First-principles data

r²SCAN predicts that Cr2O5 in Pmmn has a T_N of 78 K and a slowest magnon speed of 2.7 km s⁻¹. Experimentally, Cr2O5 (phase not stated) has a Néel temperature of 100 K.
HSE gives SrRhO3 in I4/mcm a highest Rh on-site moment magnitude within atom-centered spheres of 0.61 μ_B and a highest O on-site moment magnitude within atom-centered spheres of 0.17 μ_B.
r²SCAN gives ScIrPtIn in I-4m2 a magnitude of the Ir quadrupole coupling constant of 151 MHz, a highest pure quadrupole resonance frequency of iridium of 75.5 MHz, a V_zz(Pt) of 12.1 ×10²¹ V/m² and an EFG asymmetry parameter η at the Pt site of 0.00.
r2SCAN+rVV10 gives NiAuGa2Te4 in I-4 a V_zz(Au) of 0.93 ×10²¹ V/m² and an EFG asymmetry parameter η at the Au site of 0.52.
r²SCAN gives Sm3Os in Pnma an enthalpy of formation of -0.18 eV atom⁻¹.
r²SCAN predicts that PtCu4 in I4/m has a V_zz(Pt) of 0.94 ×10²¹ V/m² and an EFG asymmetry parameter η at the Pt site of 0.00.
r2SCAN+rVV10 predicts that the 197Au Mössbauer parameters of NaPbAuS2 in P2/c has an electric quadrupole splitting at the gold nucleus of -6.31 mm/s, a V_zz(Au) of -59.3 ×10²¹ V/m² and an EFG asymmetry parameter η at the Au site of 0.12.
r²SCAN predicts that Mn2NiPd9 in P4/mmm has an ω_p of 5.34 eV, a Fermi velocity v_F (rms) of 4.45 ×10⁵ m/s, a resistivity–mean free path product (ρλ) of 10.4 ×10⁻¹⁶ Ω m², a minimum plasma frequency of 5.28 eV, a largest intraband plasma frequency of 5.37 eV and a figure of merit ρλ along the optimal transport axis of 10.1 ×10⁻¹⁶ Ω m².
r2SCAN+rVV10 predicts that HgSnAs2 in I-42d has a V_zz(Hg) of 3.44 ×10²¹ V/m², an EFG asymmetry parameter η at the Hg site of 0.00, a magnitude of the Hg quadrupole coupling constant of 32.2 MHz, a highest pure quadrupole resonance frequency of mercury of 16.1 MHz and a V_zz(Sn) of -0.14 ×10²¹ V/m².
r²SCAN gives YFeGa in C2/m a Curie temperature of 361 K, a molecular-field ordering temperature of 658 K, a Weiss temperature of 658 K, a spin wave stiffness parameter D_sw of 289 meV Å² and an exchange stiffness of 3.6 pJ/m.
r²SCAN predicts that Sc2NiPtC in P4/mmm has a V_zz(Pt) of 4.63 ×10²¹ V/m² and an EFG asymmetry parameter η at the Pt site of 0.00.
r2SCAN with HSE06 band edges predicts that S on F's site in PtF4 in Fdd2 (site 16b at 0.12 0.09 0.26) has a (0/-1) level relative to the valence band maximum of 3.06 eV and a (0/-1) level's depth below the conduction band minimum of 0.37 eV.